## In2AlGaTe4 in Cm, No. 8
HSE06 results
ΔEf: -0.41 eV/atom